Q: What does r²SCAN give for the (001) Ba₂CaPd₃O₆ surface (Fmmm)?
A: The surface energy is 1.13 J/m².

Task: estimate the r2SCAN+rVV10 result for the (010) AgHg₂InS₄ surface (Cm) (remark: perhaps lowered by a distortion).
Answer: surface energy 0.38 J/m²

Task: estimate the r²SCAN result for the (110) Cr₃IrN surface (Pm3̄m).
Answer: surface energy 2.51 J/m²

Q: What does r2SCAN+rVV10 give for the (001) Rb₂Zn₃S₄ surface (Ibam) (remark: may be polar)?
A: The surface energy is 1.20 J/m².

Q: What does r²SCAN give for the (001) La₂Ru surface (Pnma)?
A: The surface energy is 0.74 J/m².

Q: What does r²SCAN give for the (131) YSc₅N₆ surface (C2/m)?
A: The surface energy is 1.26 J/m².

Task: estimate the r2SCAN+U result for the (100) BaV₄O₉ surface (P2/c) (remark: may be polar).
Answer: surface energy 0.88 J/m²

Task: estimate the r²SCAN result for the (5-4-13) surface of Fe8Ga (R-3).
Answer: surface energy 2.47 J/m²

Q: What does r2SCAN+rVV10 give for the (011) BaIBr surface (Pnma)?
A: The surface energy is 0.37 J/m².

Task: estimate the r²SCAN result for the (100) surface of Co2CrGa (Fm-3m).
Answer: surface energy 2.53 J/m²

Q: What does r2SCAN+rVV10 give for the (100) Mg₂ZnS₃ surface (Cmc2₁)?
A: The surface energy is 0.67 J/m².

Q: What does r²SCAN give for the (100) LaNi₂Si surface (Cmcm) (non-spin-polarized)?
A: The surface energy is 1.37 J/m².

Q: What does r2SCAN+rVV10 give for the (100) Nd₃NS₃ surface (Pnma)?
A: The surface energy is 0.64 J/m².

Task: estimate the r²SCAN result for the (112) GdNi₂Sn₂ surface (P4/nmm).
Answer: surface energy 1.18 J/m²

Q: What does r²SCAN give for the (110) Al₂TeO₆ surface (P4₂/mnm)?
A: The surface energy is 1.58 J/m².

Task: estimate the r²SCAN result for the (101) TiSi2-type TiGe₂ surface.
Answer: surface energy 1.43 J/m²